When Hg4Zn2S3Te3 (P3m1) (at 4.5 GPa) is calculated with B3LYP, the calculated bandgap is 0.6 eV.